Simulation summary

## CaHgO2 (01-12) in R-3m, #166
r2SCAN results
ionization potential: 5.43 eV

## NaNbSe2 (0001) in P63/mmc, #194
r2SCAN+rVV10 results
ionization potential: 1.97 eV

## La3BiO6 (111) in Ia-3, #206
r2SCAN results
ionization potential: 4.65 eV

## Sr3PbSe4 in I4/mmm, (100) surface
r2SCAN+rVV10 results
ionization potential: 4.33 eV

## MgInAs in P21/m, (012) surface
r2SCAN results
ionization potential: 4.14 eV

## Cs4Zn3F10 (111) in Cmce, #64
r2SCAN results
ionization potential: 6.12 eV

## V2S3 (10-1) in P21/m, #11
r2SCAN results
ionization potential: 5.41 eV

## WSi2P4 (0001) in P63/mmc, #194
r2SCAN results
ionization potential: 5.37 eV